DFT results

compound	space group	functional	formation energy per atom [eV atom⁻¹]
UNiGe	Pnma	r²SCAN	-0.52
K4MgP2	R-3m	r²SCAN	-0.47